| Crystal | Case | Theory | Remark | Result |
|---|---|---|---|---|
| reaction Ru(C6H6)(chd)* + O* → Ru(cyclo[CCHCHCHCHCH])(chd)* + OH* on Ru(10-15) precovered with 5.9 O per nm² | 1.69 nm² cell, chd: 1,3-cyclohexadiene | harmonic transition-state theory on RPBE//rev-vdW-DF2 | the layer rearranges into a higher form than its reference, and a lower one may exist; an adsorbate's ring lies on the surface, and has nearly left its metal; the search may have missed a lower arrangement of the layer; may be too fast, as any rise to the separated fragments isn't counted | log10 of the forward rate constant in s⁻¹ at 200 °C, per site at unit coverages 0.7; log10 of the forward rate constant in s⁻¹ at 300 °C, per site at unit coverages 2.9; log10 of the forward rate constant in s⁻¹ at 400 °C, per site at unit coverages 4.5 |
| reaction Mo(C6H6)2* + O* → Mo(C6H6)* + cyclo[CH(O)CHCHCHCHCH]* on Mo(110) precovered with 4.6 O per nm² | cell cross-section 1.75 nm^2 | harmonic transition-state theory on RPBE//rev-vdW-DF2 | the path may rise further; only an estimate, as no saddle converged; may be too fast, as any rise to the separated fragments isn't counted | log10 of the forward rate constant in s⁻¹ at 200 °C, per site at unit coverages -2.2; log10 of the forward rate constant in s⁻¹ at 300 °C, per site at unit coverages 0.3; log10 of the forward rate constant in s⁻¹ at 400 °C, per site at unit coverages 2.0 |
| surface reaction CH3CH2OH(ads) → CH2CH2OH(ads) + H(ads) on Rh(111) precovered with 1.9 ethylcyclopentadienyl groups per nm² | cell cross-section 1.57 nm^2 | harmonic transition-state theory on RPBE//rev-vdW-DF2 | the reactant is unbound in this method, so this means little | lg(k_fwd/s⁻¹) at 200 °C 4.4; lg(k_fwd/s⁻¹) at 300 °C 5.6; lg(k_fwd/s⁻¹) at 400 °C 6.5 |
| formation of Ir(1,5-COD)* and cyclo[CCHCHCHCH]* from Ir(cyclo[CCHCHCHCH])(1,5-COD)* on Ir(211) | cod: 1,5-cyclooctadiene | harmonic transition-state theory on optB88-vdW//rev-vdW-DF2 | the same calculation in rev-vdW-DF2 missed its lab check on barriers; an adsorbate's ring lies on the surface, and has nearly left its metal; no saddle, and the path may rise further | lg(k_fwd/s⁻¹) at 200 °C 6.5; lg(k_fwd/s⁻¹) at 300 °C 7.6; lg(k_fwd/s⁻¹) at 400 °C 8.4 |